r2SCAN+rVV10 run on fluorinated rutile SnO2(110), with 9.3 F per nm², top Sn atom (originally bonded to 5 O and 1 F) carrying 3 Me2amd (the surface has 3 F fewer; Me2amd = N,N'-dimethylacetamidinate), 1.29 nm² cell (remark: a state may be metastable; crowded by its periodic images; sensitive to the slab's thickness) finished: q_Bader(Sn) = 2.38 e, total Bader charge of the ligands = -1.29 e, outward shift of the Sn atom = 1.95 Å, shortest Sn-surface bond distance, d_min = 2.16 Å, remaining surface coordination of the Sn atom, ligands excluded = 3
optB88-vdW on rev-vdW-DF2 geometries run on pristine (100) face of TiN, ordered monolayer of the sulfonic acid C6H6O3S (R-SO3H → RSO3* + ½ H2, R = phenyl), molecular coverage 4.48 nm⁻², 2 per periodic cell (remark: not checked against measurements) finished: energy of reaction per attached molecule starting from the unfunctionalised substrate and the gas (negative if downhill) = -3.05 eV
r2SCAN with semicore states run on amorphous InGaZnO4 cooled from the melt at 3 K/ps, O atom (bonded to 2 In, 1 Ga and 1 Zn at 1.92 to 2.18 Å), defect-free, melt-quenched sample 6 (remark: such values missed their lab check; a learned potential made the glass) finished: NQCC C_Q for ¹⁷O = 1.78 MHz
collision-limit rate theory on ωB97M-V//ωB97X-D3(BJ) run on the gas-phase protolysis Nb(NH2)2F3 + NH3 → Nb(NH2)3F2 + HF (remark: this method missed its lab check on rates; no saddle was found, and the real rate may be far lower; a second search found a slower path, over a saddle) finished: log₁₀ of the upper-bound fraction of reactive collisions at 100 °C (infinite-pressure limit) = -12.9, log₁₀ of the upper-bound fraction of reactive collisions at 200 °C (infinite-pressure limit) = -10.3, log₁₀ of the upper-bound fraction of reactive collisions at 300 °C (infinite-pressure limit) = -8.5, log₁₀ of the upper-bound fraction of reactive collisions at 400 °C (infinite-pressure limit) = -7.3
PBE0-D3(BJ)//ωB97X-D3(BJ) run on gas-phase formation of SiH2(NH2)2 and HI from SiH2INH2 and NH3 by protonolysis (remark: the same calculation in ωB97M-V missed its lab check on activation energies; a lower saddle may exist) finished: ΔHTS (298 K, singlet, step 1 of 2, vs. separated reactants) = 29.2 kJ/mol
HSE06 + one-dimensional multiphonon theory run on monoclinic zirconium oxide (P21/c), Pt dopant on a Zr site, M_tot = 1 μ_B at q = -3, M_tot = 0 μ_B at q = -4, metastable state at q = -3 (remark: it has rearranged away from the named sites; one charge is never the lowest (negative U); the repulsion is overstated; such values missed their lab check badly, and real capture can be far faster) finished: electron capture cross-section σn at 300 K via direct multiphonon emission, defect charge q = -3 before capture = 1.3e-20 cm², electron capture cross-section σn at 150 K via direct multiphonon emission, defect charge q = -3 before capture = 3.9e-22 cm², electron capture cross-section σn at 450 K via direct multiphonon emission, defect charge q = -3 before capture = 6.5e-20 cm², nonradiative electron capture coefficient at 300 K, direct multiphonon emission, for a center initially in charge state -3 = 8.8e-14 cm³/s, activation energy of the electron capture cross-section near 300 K, charge state -3 = 0.11 eV
PBEsol at r2SCAN's lattice run on HfZrO4 (HZO) (Pc), Ti–H complex (Ti(Hf)–H(i)), polar orthorhombic phase, Hf and Zr in alternate (001) planes, charge 0, C1 symmetry, local vibrational mode: the 3rd highest of 3, a bend or wag of H across its bond to O (remark: may lie within the host's longitudinal optical band) finished: harmonic frequency ω = 756 1/cm
LAK ΔSCF on r2SCAN geometries run on amorphous ternary oxide containing indium and gallium in a mole ratio of 1 to 1, nearest metal to an H on metal at an O vacancy holding two H (charge +2) (remark: not checked against measurements; a learned potential made the glass; some sites aren't minima in HSE06) finished: 1σ scatter in ΔEB(Ga 2p) over 7 sites where the atom is Ga = 0.28 eV
DFT (r2SCAN) run on amorphous multicomponent oxide with In, Ga and Zn cations in a mole ratio of 1:2:1, In atom (bonded to 5 O and 1 H; to 5 O without the defect; 2.08 Å from the defect) at interstitial H (charge -1; as H on metal; nearest metals Ga at 1.6 Å, In at 2.1 Å, Zn at 2.9 Å, Zn at 3.4 Å and Zn at 3.4 Å) (remark: such values missed their lab check, which had only other elements; a learned potential made the glass; usually not the lowest form at this charge; includes a lasting rearrangement of the glass) finished: C_Q(¹¹⁵In) = -315 MHz, quadrupole asymmetry parameter η = 0.06
r2SCAN+rVV10 run on Ge(111) surface with each topmost Ge atom bonded to one H atom, etch step (*Ge)GeHF2 + HF(g) → *GeH + GeHF3(g) (HF breaking the last Ge-Ge back bond), 1.25 nm² slab model (remark: its k-points omit Γ, so the gap may be too wide) finished: lowest unoccupied energy level of the slab relative to vacuum after the reaction step and removal of any gaseous product = -3.20 eV
hybrid DFT (HSE06) run on diamond cubic silicon, Au–S complex (Au(Si)–S(Si)), charge +1, spin 1, about C3v symmetry, nucleus: Au with 3 Si at 2.40 Å and 1 S at 2.71 Å, part of the defect and with the most spin (remark: transition-metal guests' couplings missed their lab check; the ground state is unsure; the orbital term is left out, and may be large) finished: principal component of the ¹⁹⁷Au HFC tensor with the smallest absolute value = -42.8 MHz, ¹⁹⁷Au principal hyperfine coupling constant of intermediate magnitude = -42.8 MHz, ¹⁹⁷Au principal hyperfine coupling constant of largest magnitude = -76.3 MHz, core-polarization term of ¹⁹⁷Au A_iso = -4.35 MHz
r2SCAN with HSE06 band edges run on hafnon (hafnium orthosilicate), Pd dopant on a Si site finished: lower limit of the stable charge states = -4 e
LC-ωPBE-D3(BJ)/SMD//B3LYP-D4 run on the aqueous cleavage of the Si-Ge bond of SiH(GeH3)(OH)-GeH3 (a cluster model of SiGe) by acid hydrolysis with H3O⁺, 3 further explicit waters, etchant at 1 mol/L, direct path with no adduct (remark: this method missed its lab check; probably too high, as the hydronium must stay beside the bond) finished: ΔGRC relative to isolated reactants (T = 25 °C) = 28.6 kJ/mol, free energy of TS1 with respect to the isolated reactants at 25 °C (Si–O bond forming, Si–Ge bond breaking, hydrogen transfer) = 151.7 kJ/mol, intermediate free energy referenced to the free reactants (bond broken, entering group bonded to the centre, 25 °C) = 137.6 kJ/mol, ΔGPC relative to isolated reactants (T = 25 °C) = -32.6 kJ/mol
r2SCAN ΔSCF on r2SCAN+rVV10 geometries run on low-cristobalite SiO2 (101) facet terminated by single silanols at 4.9/nm², Te atom (in C3H9ClSbSiTe; bonded to Si and Sb) of the adsorbed product of the step O-SbCl2* + Te(SiMe3)2 → O-SbCl(Te(SiMe3))* + SiMe3Cl (earlier: SbCl3 binds at O-H and loses Cl as HCl), adsorption density 0.61 nm⁻² (remark: not checked against measurements; the product may have lower forms) finished: initial-state part of the Te 3d5/2 shift (relative to Te bonded to 2 Si in gaseous Te(SiMe3)2) = 0.89 eV
binary-encounter-Bethe (BEB) theory on G0W0 levels//ωB97X-D3(BJ) run on gaseous SiMe2(iBu), name: isobutyldimethylsilicon (remark: not checked against measurements) finished: total electron impact ionisation cross-section at 8 eV = 0.115 Å², total electron impact ionisation cross-section at 10 eV = 0.493 Å², total electron impact ionisation cross-section at 12 eV = 1.17 Å², total electron impact ionisation cross-section at 15 eV = 3.46 Å², total electron impact ionisation cross-section at 20 eV = 8.77 Å², total electron impact ionisation cross-section at 30 eV = 16.1 Å²
LAK on r2SCAN geometries run on amorphous ternary oxide containing indium and gallium in a mole ratio of 3 to 1, O atom (bonded to 3 In and 1 Ga; 2.45 Å from the defect) at an O vacancy (charge +2; the missing O was bonded to 2 In and 2 Ga; nearest metals Ga at 2.0 Å, Ga at 2.1 Å, In at 2.6 Å, In at 2.7 Å and In at 3.6 Å) (remark: such values missed their lab check; a learned potential made the glass) finished: NQCC C_Q for ¹⁷O = 2.70 MHz
r2SCAN+rVV10 on rescaled rev-vdW-DF2 geometries run on atomic hydrogen incorporated interstitially just below the (111)-oriented Pd surface, weakest-bound H at 10.1 atoms/nm² (6/cell), most stable subsurface site at depth ≤ 2.15 Å, others still adsorbed (remark: the same calculation in rev-vdW-DF2 missed its lab check on pure metals) finished: relative energy vs. surface H = 0.42 eV
DD-r2SCAN run on cubic scandium(III) oxide (Ia-3), Mg–H complex (Mg(Sc)–H(i)), ground-state structure at each charge state q (remark: the pair may not be bound; not checked against measurements) finished: lowest principal value of the defect elastic dipole, q = -2, Fermi energy at the valence-band maximum (expansion positive) = 1.8 eV, intermediate principal value of the elastic dipole tensor (positive = expansive) for charge state -2, Fermi level at the VBM = 3.6 eV, highest elastic dipole principal value for the defect with charge -2, Fermi level at the top of the valence band (expansion positive) = 5.4 eV
DFT (r2SCAN) run on amorphous multicomponent oxide with In, Ga and Zn cations in a mole ratio of 5:1:6, O atom (bonded to 1 In and 3 Zn; 3.01 Å from the defect) at interstitial H (charge -1; as H on metal; nearest metals Zn at 1.7 Å, In at 1.9 Å, Zn at 2.2 Å, Zn at 3.3 Å and Zn at 3.3 Å) (remark: not checked against measurements; a learned potential made the glass; usually not the lowest form at this charge; without the cell's charged background, about 0.2 eV higher per unit of positive charge; with the core hole its sign may differ) finished: initial-state O 1s core-level shift (CLS) from the mean O binding energy in the defect-free film = -0.01 eV, change in the atom's initial-state O 1s binding energy on introducing the defect = -0.13 eV
hybrid DFT (HSE06) run on rutile TiO2 (P42/mnm), Co on Ti's site, charge 0, spin 1/2, about C1 symmetry, nucleus: O with 3 Ti at 1.92 to 2.01 Å, 4.05 Å from the atom with the most spin (remark: a lower, rearranged state exists) finished: isotropic ¹⁷O HFCC = -0.44 MHz, ¹⁷O dipolar hyperfine coupling T (A∥ = a_iso + 2T) = -0.54 MHz, net unpaired spin inside the atomic Voronoi polyhedron = 0.002 electrons, p contribution to the site's PAW-sphere spin magnetisation = 0.002 electrons
r2SCAN ΔSCF run on monoclinic hafnium dioxide, La–vacancy complex (La(Hf)–V(O)), charge -1, on the O site with 3 Hf at 2.04 to 2.14 Å, atom: O with 2 Hf at 1.98 to 2.08 Å and 1 La at 2.24 Å, 2.2 Å from the defect (remark: such values missed their lab check) finished: O 1s XPS chemical shift vs. the equivalent site in the defect-free crystal = -0.61 eV, O 1s core-level binding energy shift relative to the average over O sites in the perfect crystal = -0.85 eV, initial-state contribution to the O 1s core-level shift relative to the same site in the perfect crystal = -0.58 eV, screening contribution to the O 1s binding-energy shift with respect to the corresponding site in the pristine crystal = -0.03 eV
r2SCAN molecular dynamics run on (110)-oriented tungsten with 4.7 × 10¹⁴ oxygen atoms/cm² added to its bare surface, recoil ejection of WO from the surface, 16.07 eV outward recoil normal to the surface applied to all of WO including shared ligands, one trajectory, 10 W-W, 1 W-O, 2 O-W bonds to the surface, W 1.15 Å below the highest atom, A = 0.85 nm², T = 0 K, fragment tracked as kicked atoms plus retained ligands, lost pieces excluded finished: Δz_frag at t = 133.54 fs = 3.54 Å, Δz_frag at t = 166.64 fs = 4.02 Å, Δz_frag at t = 207.06 fs = 4.51 Å
DFT (r2SCAN) run on Cl diffusion in bulk hcp Ru (remark: this method missed its lab check) finished: activation enthalpy of diffusion, including any defect formation enthalpy = 4.01 eV
DFT (r2SCAN) run on CuI (F-43m), in shear on (111) along [1-10], other stresses relaxed finished: relative change in shear-plane spacing at 42% shear strain = -2.2 %, relative change in shear-plane spacing at 43.8% shear strain = -2.3 %
HSE06 on r2SCAN geometries run on amorphous ternary oxide containing gallium and zinc in a mole ratio of 5 to 1, O atom (bonded to 2 Ga and 1 Zn; 3.66 Å from the defect) at an O vacancy holding one H (charge -1; as H on metal; the missing O was bonded to 3 Ga; nearest metals Ga at 1.6 Å, Ga at 2.1 Å, Ga at 2.2 Å, Zn at 3.2 Å and Ga at 3.6 Å) (remark: such values missed their lab check; a learned potential made the glass; metals trap two of the electrons) finished: NQCC C_Q for ¹⁷O = 4.54 MHz
ωB97X-D3(BJ) run on W(CH3)6 + SiH2 → W(SiH2CH3)(CH3)5 (insertion, gas phase) finished: q_Hirshfeld(W) in the product = 0.52 e, q_Hirshfeld(Si) in the product = 0.20 e
optB88-vdW on rev-vdW-DF2 geometries run on bare rutile GeO2(110), ordered monolayer of the phosphonic acid C4H11O3P (R-PO(OH)2 → RPO3H* + H*, R = butyl, H* on a surface anion), 2.8 molecules per nm², 1 per cell (remark: not checked against measurements; sensitive to the slab's thickness) finished: energy of reaction per attached molecule starting from the unfunctionalised substrate and the gas (negative if downhill) = -3.47 eV
HSE06-D3(BJ)//r2SCAN+rVV10 run on fluorinated α-Al2O3 (0001) surface with an F coverage of 15.3 nm⁻², reaction Al* + 3 F* + NH3(g) → Al vacancy + AlF2(NH2)(g) + HF(g) at a top Al atom (originally bonded to 3 O and 3 F), A = 1.37 nm² per surface cell (remark: r2SCAN+rVV10 missed its lab check on which materials etch) finished: energy of the overall reaction per atom removed = 5.40 eV
r2SCAN+rVV10 run on uncovered Ta(110) surface, reaction GaMe3 → GaMe2* + Me* (dissociative adsorption), lateral cell area of 1.23 nm² finished: d(Ga–C) at the TS (bond cleaved) = 2.41 Å, lower bound on the size of the imaginary frequency along the reaction coordinate at the TS = 95 1/cm
r2SCAN+rVV10//rev-vdW-DF2 run on the reaction CH3CH2CH2* → CH3CHCH2* + H* on Al/Cu-terminated η2-CuAl(001) (axes b < c < a) (remark: the same calculation in rev-vdW-DF2 missed its lab check) finished: intrinsic activation energy of the surface step, from the adsorbed reactant = 1.19 eV
DD-PBE0 on HSE06 geometries run on wurtzite gallium(III) nitride (P63mc), Mo interstitial, charge +3, spin 3/2, about Cs symmetry, nucleus: Ga with 4 N at 1.81 to 2.07 Å and 1 Mo at 2.44 Å, 2.44 Å from the atom with the most spin, mean of 2 alike finished: e²qQ/h for ⁶⁹Ga = -64.7 MHz, net unpaired spin inside the atomic Voronoi polyhedron = 0.029 electrons
optB88-vdW//rev-vdW-DF2 run on reaction cyclo[C(CH2CH3)CH2CH2CHCH]* → EtCpH* + H* on Al-terminated NiAl(100), EtCpH: 1-ethylcyclopentadiene (remark: not checked against measurements) finished: energy of reaction with all species adsorbed separately = -0.52 eV